Relaxed structures from a DFT study of Al(C2H5)3 adsorbed on Al/Ir-terminated IrAl(110) precovered with 6.8 Cl per nm²

They can include metastable forms and reference structures, such as a clean host or a free molecule. Learned potentials proposed many of the starting structures, and made any amorphous part.

A slab (Al33C6Cl7H15Ir32), relaxed in rev-vdW-DF2 with the first 32 atoms held:
93
Lattice="10.4141 0 0 -3.4714 9.8185 0 0 0 25" pbc="T T F"
Ir 0.868 1.227 6
Al 3.471 1.227 6
Ir 6.075 1.227 6
Al 8.678 1.227 6
Al 0 3.682 6
Ir 2.603 3.682 6
Al 5.207 3.682 6
Ir 7.81 3.682 6
Ir -0.868 6.136 6
Al 1.736 6.136 6
Ir 4.339 6.136 6
Al 6.943 6.136 6
Al -1.736 8.591 6
Ir 0.868 8.591 6
Al 3.471 8.591 6
Ir 6.075 8.591 6
Al 0 0 8.126
Ir 2.603 0 8.126
Al 5.207 0 8.126
Ir 7.81 0 8.126
Ir -0.868 2.455 8.126
Al 1.736 2.455 8.126
Ir 4.339 2.455 8.126
Al 6.943 2.455 8.126
Al -1.736 4.909 8.126
Ir 0.868 4.909 8.126
Al 3.471 4.909 8.126
Ir 6.075 4.909 8.126
Ir -2.603 7.364 8.126
Al 0 7.364 8.126
Ir 2.603 7.364 8.126
Al 5.207 7.364 8.126
Ir 0.875 1.228 10.209
Al 3.474 1.23 10.235
Ir 6.069 1.233 10.222
Ir 2.569 3.706 10.24
Al 5.202 3.685 10.225
Ir 7.832 3.663 10.246
Ir -0.867 6.13 10.207
Ir 4.344 6.131 10.217
Al 6.939 6.139 10.233
Al -1.732 8.59 10.237
Ir 0.875 8.586 10.226
Al 3.477 8.591 10.241
Ir 6.072 8.596 10.227
Al 8.684 1.226 10.262
Al -0.007 3.675 10.282
Al 1.73 6.136 10.26
Ir 2.509 0.069 12.24
Ir 4.437 2.397 12.209
Ir 5.975 4.985 12.208
Ir -2.494 7.286 12.225
Ir 2.524 7.439 12.239
Ir 4.434 9.73 12.249
Ir 9.552 2.421 12.336
Ir 0.87 4.914 12.331
Al 6.957 2.435 12.524
Al 1.752 2.481 12.479
Al 3.465 4.927 12.541
Al 8.665 4.875 12.5
Al 6.941 9.779 12.533
Al 5.206 0.015 12.627
Al 0.01 7.406 12.565
Al 5.209 7.348 12.746
Cl 6.724 0.525 14.412
H -0.872 2.659 14.415
Cl 3.411 3.163 14.363
Cl 7.085 4.268 14.359
Cl 6.977 7.98 14.427
Cl -0.073 9.06 14.434
Cl 3.595 6.898 14.468
Cl 0.609 5.388 14.775
H 0.72 1.822 14.914
C -0.263 2.173 15.268
H 9.171 0.196 15.526
C 9.424 1.113 16.077
H -1.762 6.471 16.299
Al 0.094 3.802 16.445
H 8.493 1.504 16.514
H 10.079 0.797 16.909
H 2.455 2.852 16.98
H 8.007 4.108 17.015
H 2.875 5.363 16.98
C -1.625 6.11 17.33
C -1.476 4.58 17.377
C 1.766 3.542 17.494
H -0.733 6.621 17.728
C 2.493 4.842 17.872
H 7.924 6.464 17.915
H 1.443 3.013 18.412
H -1.381 4.255 18.431
H 1.827 5.547 18.396
H 3.354 4.658 18.536

A slab (Al33C6Cl7H15Ir32), relaxed in rev-vdW-DF2 with the first 32 atoms held:
93
Lattice="10.4141 0 0 -3.4714 9.8185 0 0 0 25" pbc="T T F"
Ir 0.868 1.227 6
Al 3.471 1.227 6
Ir 6.075 1.227 6
Al 8.678 1.227 6
Al 0 3.682 6
Ir 2.603 3.682 6
Al 5.207 3.682 6
Ir 7.81 3.682 6
Ir -0.868 6.136 6
Al 1.736 6.136 6
Ir 4.339 6.136 6
Al 6.943 6.136 6
Al -1.736 8.591 6
Ir 0.868 8.591 6
Al 3.471 8.591 6
Ir 6.075 8.591 6
Al 0 0 8.126
Ir 2.603 0 8.126
Al 5.207 0 8.126
Ir 7.81 0 8.126
Ir -0.868 2.455 8.126
Al 1.736 2.455 8.126
Ir 4.339 2.455 8.126
Al 6.943 2.455 8.126
Al -1.736 4.909 8.126
Ir 0.868 4.909 8.126
Al 3.471 4.909 8.126
Ir 6.075 4.909 8.126
Ir -2.603 7.364 8.126
Al 0 7.364 8.126
Ir 2.603 7.364 8.126
Al 5.207 7.364 8.126
Ir 0.915 1.202 10.239
Ir 6.071 1.235 10.224
Al 8.681 1.236 10.237
Al 0.009 3.679 10.223
Ir 2.607 3.675 10.227
Ir 7.819 3.676 10.214
Al 1.744 6.135 10.235
Ir 4.344 6.13 10.22
Ir -0.893 6.151 10.244
Ir 0.859 8.59 10.203
Al 3.475 8.594 10.242
Ir 6.073 8.596 10.206
Al 3.477 1.225 10.291
Al 5.208 3.676 10.254
Al 6.94 6.136 10.254
Al -1.736 8.587 10.291
Ir 9.465 2.538 12.208
Ir 0.989 4.838 12.206
Ir 5.969 4.968 12.245
Ir 2.513 7.437 12.242
Ir 4.456 9.768 12.248
Ir 4.469 2.401 12.285
Ir 7.788 7.346 12.319
Al 0.044 0.031 12.439
Al 5.227 0.008 12.437
Ir -0.842 9.781 12.418
Al 8.654 4.906 12.508
Al -0.017 7.329 12.465
Al 5.158 7.349 12.501
Al 1.764 2.42 12.562
Al 3.464 4.899 12.718
Al 6.976 2.459 12.806
Cl -0.06 5.676 14.347
Cl 0.11 1.981 14.401
Cl 7.234 0.738 14.489
Cl 3.575 3.261 14.497
Cl 6.901 4.212 14.471
Cl 3.49 6.806 14.451
C -0.704 9.542 14.612
H -0.998 8.475 14.692
Cl 7.07 7.532 14.914
H 1.966 0.397 14.965
H 1.355 9.011 15.1
H 4.489 0.944 15.175
C 0.6 9.769 15.37
H 8.992 0.044 16.502
Al -1.999 8.521 16.452
H 0.472 9.696 16.468
H 0.099 7.03 16.737
H -1.84 5.364 16.767
H 0.835 1.14 17.005
C -0.809 7.223 17.331
C 0.566 0.155 17.422
C 9.45 0.02 17.5
C -1.506 5.892 17.673
H 5.675 8.89 17.972
H 8.998 0.835 18.087
H -0.836 5.21 18.22
H 8.017 6.043 18.303
H -0.457 7.709 18.26
H 0.999 0.139 18.44

A slab (Al33C6Cl7H15Ir32), relaxed in rev-vdW-DF2 with the first 32 atoms held:
93
Lattice="10.4141 0 0 -3.4714 9.8185 0 0 0 25" pbc="T T F"
Ir 0.868 1.227 6
Al 3.471 1.227 6
Ir 6.075 1.227 6
Al 8.678 1.227 6
Al 0 3.682 6
Ir 2.603 3.682 6
Al 5.207 3.682 6
Ir 7.81 3.682 6
Ir -0.868 6.136 6
Al 1.736 6.136 6
Ir 4.339 6.136 6
Al 6.943 6.136 6
Al -1.736 8.591 6
Ir 0.868 8.591 6
Al 3.471 8.591 6
Ir 6.075 8.591 6
Al 0 0 8.126
Ir 2.603 0 8.126
Al 5.207 0 8.126
Ir 7.81 0 8.126
Ir -0.868 2.455 8.126
Al 1.736 2.455 8.126
Ir 4.339 2.455 8.126
Al 6.943 2.455 8.126
Al -1.736 4.909 8.126
Ir 0.868 4.909 8.126
Al 3.471 4.909 8.126
Ir 6.075 4.909 8.126
Ir -2.603 7.364 8.126
Al 0 7.364 8.126
Ir 2.603 7.364 8.126
Al 5.207 7.364 8.126
Ir 0.895 1.215 10.249
Ir 6.069 1.228 10.218
Al 8.67 1.234 10.231
Al 0.002 3.691 10.219
Ir 2.606 3.679 10.223
Ir 7.813 3.684 10.207
Al 1.739 6.136 10.237
Ir 4.345 6.129 10.229
Ir -0.9 6.163 10.243
Ir 0.866 8.583 10.209
Al 3.476 8.588 10.243
Ir 6.077 8.593 10.204
Al 3.474 1.223 10.272
Al 5.212 3.673 10.252
Al 6.939 6.14 10.261
Al -1.736 8.598 10.282
Ir 9.433 2.547 12.19
Ir 0.978 4.835 12.203
Ir 5.977 4.958 12.25
Ir 4.451 9.762 12.236
Ir 4.473 2.385 12.271
Ir 2.509 7.435 12.252
Ir 7.79 7.363 12.334
Ir -0.842 9.797 12.349
Al 0.026 0.032 12.472
Al 5.238 0.009 12.465
Al 1.773 2.443 12.533
Al 8.652 4.917 12.518
Al -0.022 7.329 12.488
Al 5.168 7.348 12.543
Al 3.463 4.888 12.667
Al 6.968 2.454 12.859
Cl 0.116 1.815 14.308
Cl -0.096 5.596 14.327
H -0.882 9.221 14.298
Cl 3.578 6.838 14.434
Cl 7.254 0.71 14.489
Cl 3.537 3.249 14.454
Cl 6.84 4.185 14.497
Cl 7.263 7.494 14.798
H 2.262 0.886 15.33
H 4.736 0.877 15.316
C -0.71 9.729 15.324
H 1.312 8.92 15.532
C 4.211 0.016 15.755
H 9.176 0.038 16.518
Al -1.746 8.402 16.482
H -1.694 5.166 16.735
H 0.305 6.786 16.705
H 4.266 0.16 16.849
H -0.149 1.301 17.115
C -0.604 6.993 17.293
C 9.779 0.351 17.384
C -1.33 5.682 17.638
C -3.085 9.101 17.776
H 6.808 8.197 18.146
H 9.074 0.574 18.203
H -0.68 4.971 18.176
H -0.238 7.461 18.229
H 8.205 5.86 18.278
H -2.478 9.45 18.634

A slab (Al33C6Cl7H15Ir32), relaxed in rev-vdW-DF2 with the first 32 atoms held:
93
Lattice="10.4141 0 0 -3.4714 9.8185 0 0 0 25" pbc="T T F"
Ir 0.868 1.227 6
Al 3.471 1.227 6
Ir 6.075 1.227 6
Al 8.678 1.227 6
Al 0 3.682 6
Ir 2.603 3.682 6
Al 5.207 3.682 6
Ir 7.81 3.682 6
Ir -0.868 6.136 6
Al 1.736 6.136 6
Ir 4.339 6.136 6
Al 6.943 6.136 6
Al -1.736 8.591 6
Ir 0.868 8.591 6
Al 3.471 8.591 6
Ir 6.075 8.591 6
Al 0 0 8.126
Ir 2.603 0 8.126
Al 5.207 0 8.126
Ir 7.81 0 8.126
Ir -0.868 2.455 8.126
Al 1.736 2.455 8.126
Ir 4.339 2.455 8.126
Al 6.943 2.455 8.126
Al -1.736 4.909 8.126
Ir 0.868 4.909 8.126
Al 3.471 4.909 8.126
Ir 6.075 4.909 8.126
Ir -2.603 7.364 8.126
Al 0 7.364 8.126
Ir 2.603 7.364 8.126
Al 5.207 7.364 8.126
Ir 0.86 1.233 10.216
Al 3.477 1.226 10.245
Ir 6.077 1.23 10.214
Al 8.67 1.231 10.225
Al -0.002 3.681 10.236
Ir 2.616 3.675 10.236
Ir 7.772 3.709 10.228
Ir -0.872 6.131 10.211
Al 1.733 6.136 10.239
Ir 4.345 6.137 10.206
Ir 0.861 8.594 10.217
Al 3.459 8.596 10.236
Al 5.211 3.688 10.288
Al 6.939 6.134 10.3
Al -1.738 8.587 10.256
Ir 6.095 8.578 10.252
Ir 7.683 0.076 12.211
Ir -0.79 2.385 12.21
Ir 0.763 4.976 12.244
Ir 2.706 7.287 12.234
Ir -0.751 9.753 12.236
Ir 4.252 2.483 12.271
Ir -2.571 7.365 12.33
Ir 6.082 4.893 12.419
Al 0.024 0.003 12.513
Al 6.95 2.486 12.539
Al 3.469 4.891 12.495
Al 8.644 4.866 12.473
Al 0.056 7.383 12.499
Al 5.231 7.363 12.455
Al 1.722 2.444 12.636
Al 5.218 0.007 12.785
Cl 5.299 9.084 14.329
Cl 1.706 0.774 14.408
Cl 1.829 4.331 14.418
Cl 4.974 1.637 14.547
Cl 8.74 2.854 14.46
C 5.508 5.276 14.522
Cl 1.739 7.933 14.462
H 4.471 4.956 14.725
H 5.493 6.364 14.706
Cl -2.084 7.373 14.939
H 7.431 4.865 15.525
H 6.322 3.544 15.621
C 6.35 4.641 15.623
H -0.526 4.567 16.449
H 4.101 7.007 16.35
H 5.943 4.918 16.625
H 0.183 6.161 16.723
Al 7.41 6.614 16.828
H 5.911 8.629 17.079
C -0.324 5.323 17.223
C 4.433 7.069 17.397
C 5.864 7.617 17.517
H 4.334 6.063 17.834
H 0.394 4.877 17.93
C -1.611 5.778 17.927
H 3.71 7.716 17.919
H 8.334 4.929 18.459
H 6.111 7.753 18.588
H -1.371 6.51 18.722

A slab (Al33C6Cl7H15Ir32), relaxed in rev-vdW-DF2 with the first 32 atoms held:
93
Lattice="10.4141 0 0 -3.4714 9.8185 0 0 0 25" pbc="T T F"
Ir 0.868 1.227 6
Al 3.471 1.227 6
Ir 6.075 1.227 6
Al 8.678 1.227 6
Al 0 3.682 6
Ir 2.603 3.682 6
Al 5.207 3.682 6
Ir 7.81 3.682 6
Ir -0.868 6.136 6
Al 1.736 6.136 6
Ir 4.339 6.136 6
Al 6.943 6.136 6
Al -1.736 8.591 6
Ir 0.868 8.591 6
Al 3.471 8.591 6
Ir 6.075 8.591 6
Al 0 0 8.126
Ir 2.603 0 8.126
Al 5.207 0 8.126
Ir 7.81 0 8.126
Ir -0.868 2.455 8.126
Al 1.736 2.455 8.126
Ir 4.339 2.455 8.126
Al 6.943 2.455 8.126
Al -1.736 4.909 8.126
Ir 0.868 4.909 8.126
Al 3.471 4.909 8.126
Ir 6.075 4.909 8.126
Ir -2.603 7.364 8.126
Al 0 7.364 8.126
Ir 2.603 7.364 8.126
Al 5.207 7.364 8.126
Ir 0.858 1.23 10.216
Al 3.474 1.225 10.243
Ir 6.077 1.228 10.211
Al 8.672 1.229 10.228
Al -0.003 3.682 10.232
Ir 2.615 3.675 10.233
Ir 7.775 3.713 10.227
Ir -0.874 6.131 10.213
Al 1.736 6.139 10.236
Ir 4.346 6.138 10.207
Ir 0.862 8.595 10.218
Al 3.461 8.599 10.24
Al 5.21 3.691 10.285
Al 6.942 6.133 10.305
Al -1.738 8.583 10.259
Ir 6.097 8.577 10.255
Ir 7.686 0.081 12.222
Ir -0.783 2.397 12.21
Ir 0.77 4.98 12.233
Ir 2.71 7.291 12.235
Ir -0.751 9.751 12.237
Ir 4.249 2.481 12.266
Ir -2.566 7.354 12.34
Ir 6.081 4.891 12.419
Al 0.025 0.004 12.517
Al 6.931 2.481 12.464
Al 8.643 4.847 12.541
Al 3.468 4.89 12.504
Al 0.056 7.382 12.499
Al 5.232 7.362 12.451
Al 1.725 2.445 12.627
Al 5.217 0.007 12.795
Cl 5.308 9.112 14.336
Cl 1.707 0.783 14.406
Cl 1.854 4.353 14.411
Cl 4.97 1.637 14.544
Cl 8.893 3.058 14.464
C 5.508 5.264 14.525
Cl 1.737 7.935 14.462
H 4.473 4.937 14.726
H 5.486 6.352 14.712
Cl -2.105 7.387 14.95
H 7.429 4.879 15.542
H 6.353 3.531 15.6
C 6.351 4.628 15.624
H 4.067 6.998 16.314
H -0.426 4.707 16.488
H 5.93 4.879 16.626
H 0.183 6.33 16.825
Al 7.383 6.616 16.832
H 5.86 8.608 17.1
C -0.296 5.452 17.287
C 4.386 7.036 17.365
C 5.813 7.586 17.516
H 4.287 6.018 17.776
H 3.655 7.665 17.896
H 0.42 5.03 18.011
C -1.63 5.819 17.952
H 8.343 4.93 18.444
H 6.044 7.702 18.593
H -1.46 6.539 18.775

A slab (Al33C6Cl7H15Ir32), relaxed in rev-vdW-DF2 with the first 32 atoms held:
93
Lattice="10.4141 0 0 -3.4714 9.8185 0 0 0 25" pbc="T T F"
Ir 0.868 1.227 6
Al 3.471 1.227 6
Ir 6.075 1.227 6
Al 8.678 1.227 6
Al 0 3.682 6
Ir 2.603 3.682 6
Al 5.207 3.682 6
Ir 7.81 3.682 6
Ir -0.868 6.136 6
Al 1.736 6.136 6
Ir 4.339 6.136 6
Al 6.943 6.136 6
Al -1.736 8.591 6
Ir 0.868 8.591 6
Al 3.471 8.591 6
Ir 6.075 8.591 6
Al 0 0 8.126
Ir 2.603 0 8.126
Al 5.207 0 8.126
Ir 7.81 0 8.126
Ir -0.868 2.455 8.126
Al 1.736 2.455 8.126
Ir 4.339 2.455 8.126
Al 6.943 2.455 8.126
Al -1.736 4.909 8.126
Ir 0.868 4.909 8.126
Al 3.471 4.909 8.126
Ir 6.075 4.909 8.126
Ir -2.603 7.364 8.126
Al 0 7.364 8.126
Ir 2.603 7.364 8.126
Al 5.207 7.364 8.126
Ir 0.866 1.228 10.225
Al 3.472 1.227 10.246
Ir 6.081 1.223 10.222
Al 8.674 1.237 10.231
Al 0.005 3.674 10.243
Ir 2.606 3.68 10.231
Al 5.209 3.683 10.245
Ir 7.798 3.694 10.22
Ir -0.854 6.125 10.203
Al 1.744 6.133 10.249
Ir 4.33 6.143 10.226
Al -1.737 8.591 10.248
Ir 0.859 8.597 10.21
Al 3.463 8.591 10.236
Al 6.942 6.138 10.251
Ir 6.09 8.581 10.253
Ir 7.708 0.078 12.207
Ir -0.771 2.378 12.226
Ir 4.243 2.522 12.229
Ir 6.169 4.829 12.257
Ir 0.775 4.966 12.262
Ir -2.569 7.346 12.278
Ir 2.686 7.314 12.252
Ir -0.747 9.744 12.257
Al 0.039 7.366 12.433
Al 8.673 4.857 12.493
Al 5.23 7.344 12.498
Al -3.439 9.808 12.518
Al 5.225 0.017 12.686
Al 1.737 2.439 12.685
Al 6.942 2.44 12.738
Al 3.478 4.915 12.658
H -2.141 7.403 14.307
Cl 5.409 9.073 14.318
Cl 1.78 0.718 14.434
Cl 1.718 4.229 14.442
Cl 5.069 5.394 14.445
Cl 5.189 1.839 14.471
Cl 8.619 2.937 14.46
Cl 2.074 8.065 14.584
H -0.672 5.621 15.119
C -2.225 7.116 15.417
H 7.265 6.525 15.498
C -0.973 6.371 15.875
H -2.387 8.087 15.911
H -0.028 9.794 16.486
Al 0.642 7.312 16.584
H -1.263 5.74 16.742
H 2.779 5.867 16.666
H 5.958 0.1 16.978
H 0.933 4.211 17.302
C 0.442 9.171 17.266
C 2.011 6.124 17.417
C 5.199 0.019 17.774
C 1.446 4.84 18.046
H -0.303 9.12 18.085
H 5.019 1.04 18.151
H 2.544 6.716 18.184
H 2.234 4.218 18.504
H 2.187 9.266 18.595
H 0.713 5.059 18.839

A slab (Al33C6Cl7H15Ir32), relaxed in rev-vdW-DF2 with the first 32 atoms held:
93
Lattice="10.4141 0 0 -3.4714 9.8185 0 0 0 25" pbc="T T F"
Ir 0.868 1.227 6
Al 3.471 1.227 6
Ir 6.075 1.227 6
Al 8.678 1.227 6
Al 0 3.682 6
Ir 2.603 3.682 6
Al 5.207 3.682 6
Ir 7.81 3.682 6
Ir -0.868 6.136 6
Al 1.736 6.136 6
Ir 4.339 6.136 6
Al 6.943 6.136 6
Al -1.736 8.591 6
Ir 0.868 8.591 6
Al 3.471 8.591 6
Ir 6.075 8.591 6
Al 0 0 8.126
Ir 2.603 0 8.126
Al 5.207 0 8.126
Ir 7.81 0 8.126
Ir -0.868 2.455 8.126
Al 1.736 2.455 8.126
Ir 4.339 2.455 8.126
Al 6.943 2.455 8.126
Al -1.736 4.909 8.126
Ir 0.868 4.909 8.126
Al 3.471 4.909 8.126
Ir 6.075 4.909 8.126
Ir -2.603 7.364 8.126
Al 0 7.364 8.126
Ir 2.603 7.364 8.126
Al 5.207 7.364 8.126
Ir 0.886 1.219 10.223
Ir 6.061 1.237 10.229
Al 8.673 1.243 10.226
Al 0.022 3.688 10.245
Ir 7.799 3.695 10.208
Al 1.759 6.142 10.246
Ir 4.368 6.119 10.207
Al -1.746 8.575 10.248
Ir 0.854 8.595 10.232
Al 3.47 8.602 10.227
Ir 6.062 8.59 10.177
Al 3.463 1.217 10.271
Ir 2.61 3.693 10.263
Al 5.218 3.675 10.318
Ir -0.847 6.113 10.254
Al 6.942 6.126 10.283
Ir 9.491 2.545 12.204
Ir 2.756 7.321 12.21
Ir 4.448 9.79 12.222
Ir 4.334 2.37 12.331
Ir 0.937 4.928 12.309
Ir 7.796 7.363 12.313
Ir -0.909 9.755 12.308
Ir 6.116 4.889 12.443
Al -0.001 7.382 12.447
Al 6.939 9.779 12.402
Al 1.739 2.374 12.529
Al 3.62 4.909 12.507
Al 8.611 4.905 12.527
Al 5.271 7.355 12.498
Al 1.723 9.787 12.487
Al 6.947 2.477 12.582
Cl -0.42 5.546 14.311
Cl 1.785 8.194 14.31
Cl 7.256 0.976 14.364
Cl 0.214 2.127 14.371
Cl 2.429 4.696 14.411
C 5.968 5.002 14.639
Cl 4.254 2.145 14.698
Cl -1.146 9.527 14.762
H 4.921 4.791 14.897
H 6.137 6.053 14.912
H 5.975 9.574 14.884
Al -2.646 7.769 14.972
H 5.136 8.041 15.011
H 7.908 4.122 15.249
C 5.995 8.613 15.422
H 6.489 3.072 15.477
C 6.84 4.107 15.508
H -1.751 5.767 16.494
H 6.756 4.438 16.559
C -1.931 6.843 16.611
H 0.192 7.41 16.644
C 5.772 8.874 16.914
H 4.869 9.488 17.078
H 7.619 6.909 17.298
C -0.707 7.49 17.275
H 6.62 9.416 17.363
H 5.641 7.94 17.48
H -0.859 8.561 17.479
H -0.473 7.006 18.238

A slab (Al32Cl7Ir32), relaxed in rev-vdW-DF2 with the first 32 atoms held:
71
Lattice="10.4141 0 0 -3.4714 9.8185 0 0 0 25" pbc="T T F"
Ir 0.868 1.227 6
Al 3.471 1.227 6
Ir 6.075 1.227 6
Al 8.678 1.227 6
Al 0 3.682 6
Ir 2.603 3.682 6
Al 5.207 3.682 6
Ir 7.81 3.682 6
Ir -0.868 6.136 6
Al 1.736 6.136 6
Ir 4.339 6.136 6
Al 6.943 6.136 6
Al -1.736 8.591 6
Ir 0.868 8.591 6
Al 3.471 8.591 6
Ir 6.075 8.591 6
Al 0 0 8.126
Ir 2.603 0 8.126
Al 5.207 0 8.126
Ir 7.81 0 8.126
Ir -0.868 2.455 8.126
Al 1.736 2.455 8.126
Ir 4.339 2.455 8.126
Al 6.943 2.455 8.126
Al -1.736 4.909 8.126
Ir 0.868 4.909 8.126
Al 3.471 4.909 8.126
Ir 6.075 4.909 8.126
Ir -2.603 7.364 8.126
Al 0 7.364 8.126
Ir 2.603 7.364 8.126
Al 5.207 7.364 8.126
Al 3.471 1.224 10.238
Ir 6.057 1.236 10.23
Al 8.668 1.227 10.233
Al -0.003 3.692 10.234
Ir 2.593 3.685 10.213
Al 5.198 3.684 10.246
Ir 7.815 3.679 10.232
Ir -0.88 6.149 10.229
Al 1.738 6.132 10.242
Ir 4.338 6.138 10.224
Al 6.939 6.142 10.246
Al -1.732 8.591 10.237
Ir 0.891 8.575 10.2
Al 3.476 8.592 10.241
Ir 6.069 8.598 10.216
Ir 0.878 1.219 10.252
Ir 9.455 2.519 12.211
Ir 0.984 4.839 12.231
Ir 5.961 4.989 12.227
Ir 2.523 7.423 12.248
Ir 4.443 9.736 12.229
Ir -0.824 9.785 12.237
Ir 4.426 2.39 12.254
Ir -2.511 7.3 12.251
Al 1.772 2.444 12.486
Al -3.452 9.783 12.489
Al 5.241 0.012 12.565
Al 6.955 2.465 12.624
Al 8.672 4.892 12.635
Al 0.001 7.325 12.566
Al 5.227 7.366 12.728
Al 3.477 4.889 12.751
Cl 0.259 1.661 14.308
Cl 6.871 0.594 14.426
Cl 6.995 4.271 14.427
Cl 0.011 5.617 14.428
Cl 3.601 3.173 14.486
Cl 3.456 6.758 14.474
Cl 6.879 7.83 14.476
